Calculated properties

crystal; case; functional; remark; result
an isolated pair of neutral Zr and Os atoms; lowest electronic state found, relative to the separate atoms; scalar-relativistic PBE0; "not checked against measurements; lacks spin-orbit coupling, which matters here"; "interaction energy ΔE_int at 1.1 Å 131.8 eV; interaction energy ΔE_int at 1.2 Å 77.57 eV; interaction energy ΔE_int at 1.3 Å 44.10 eV; interaction energy ΔE_int at 1.4 Å 23.35 eV; interaction energy ΔE_int at 1.5 Å 10.61 eV; interaction energy ΔE_int at 1.6 Å 2.969 eV"
Ni–Re pair (neutral atoms, isolated); lowest-energy state found, with respect to the isolated atoms; scalar-relativistic r²SCAN; "not checked against measurements; lacks spin-orbit coupling, which matters here"; "interaction energy ΔE_int at 1 Å 138.4 eV; interaction energy ΔE_int at 1.1 Å 82.36 eV; interaction energy ΔE_int at 1.2 Å 48.95 eV; interaction energy ΔE_int at 1.3 Å 28.90 eV; interaction energy ΔE_int at 1.4 Å 16.64 eV; interaction energy ΔE_int at 1.5 Å 8.913 eV"
an isolated pair of neutral Ar and Sr atoms; lowest electronic state found, relative to the separate atoms; scalar-relativistic PBE0; not checked against measurements; "interaction energy ΔE_int at 0.6 Å 740.9 eV; interaction energy ΔE_int at 0.7 Å 467.6 eV; interaction energy ΔE_int at 0.8 Å 309.7 eV; interaction energy ΔE_int at 0.9 Å 208.2 eV; interaction energy ΔE_int at 1 Å 140.5 eV; interaction energy ΔE_int at 1.1 Å 96.77 eV"
Na–Rb pair (neutral atoms, isolated); lowest-energy state found, with respect to the isolated atoms; scalar-relativistic PBE0; not checked against measurements; "interaction energy ΔE_int at 1.1 Å 56.50 eV; interaction energy ΔE_int at 1.2 Å 40.22 eV; interaction energy ΔE_int at 1.3 Å 28.58 eV; interaction energy ΔE_int at 1.4 Å 20.22 eV; interaction energy ΔE_int at 1.5 Å 14.26 eV; interaction energy ΔE_int at 1.6 Å 10.07 eV"
an isolated pair of neutral Co and Rh atoms; lowest electronic state found, relative to the separate atoms; scalar-relativistic Hartree-Fock; not checked against measurements; "interaction energy ΔE_int at 1.3 Å 31.39 eV; interaction energy ΔE_int at 1.4 Å 21.48 eV; interaction energy ΔE_int at 1.5 Å 14.82 eV; interaction energy ΔE_int at 1.6 Å 10.08 eV; interaction energy ΔE_int at 1.8 Å 4.855 eV; interaction energy ΔE_int at 2 Å 2.073 eV"
H–Bi pair (neutral atoms, isolated); lowest-energy state found, with respect to the isolated atoms; scalar-relativistic ωB97M-V; "not checked against measurements; lacks spin-orbit coupling, which matters here"; "interaction energy ΔE_int at 0.5 Å 151.3 eV; interaction energy ΔE_int at 0.6 Å 87.07 eV; interaction energy ΔE_int at 0.7 Å 52.49 eV; interaction energy ΔE_int at 0.8 Å 32.30 eV; interaction energy ΔE_int at 0.9 Å 19.72 eV; interaction energy ΔE_int at 1 Å 11.60 eV"
Ti–I pair (neutral atoms, isolated); lowest-energy state found, with respect to the isolated atoms; scalar-relativistic MP2; not checked against measurements; "interaction energy ΔE_int at 0.4 Å 3597.1 eV; interaction energy ΔE_int at 0.45 Å 2618.8 eV; interaction energy ΔE_int at 0.5 Å 1942.8 eV; interaction energy ΔE_int at 0.6 Å 1077.4 eV; interaction energy ΔE_int at 0.7 Å 636.1 eV; interaction energy ΔE_int at 0.8 Å 402.7 eV"
N–Ga pair (neutral atoms, isolated); lowest-energy state found, with respect to the isolated atoms; scalar-relativistic CCSD(T); not checked against measurements; "interaction energy ΔE_int at 0.125 Å 10349.0 eV; interaction energy ΔE_int at 0.15 Å 7454.4 eV; interaction energy ΔE_int at 0.2 Å 4224.0 eV; interaction energy ΔE_int at 0.25 Å 2636.8 eV; interaction energy ΔE_int at 0.3 Å 1776.5 eV; interaction energy ΔE_int at 0.35 Å 1243.7 eV"